Computed values

rhombohedral KNbO₃ [No. 160] (pressurized to 6 GPa) was studied in DFT (PBEsol), where its (V − V0)/V0 equals -3.716 %.
tetragonal CaCu₂O₂ [No. 141] (pressurized to 10 GPa) was studied in DFT (PBE), where its (V − V0)/V0 equals -10.66 %.
rhombohedral Ge₂C₃ [No. 166] (pressurized to 3 GPa) was studied in rVV10, where its (V − V0)/V0 equals -3.030 %.
Ru2PtAg [P3m1] (at 4 GPa) was studied in DFT (r2SCAN), where its (V − V0)/V0 equals -1.653 %.